First-principles data

TPSS run on KTiPCl [R3m] finished: avg. Fermi velocity vF = 0.863 10⁵ m/s, largest on-site spin moment = 0.769 μ_B
DFT-PBE run on BaHfO2 [R3m, #160] finished: avg. Fermi velocity vF = 1.928 10⁵ m/s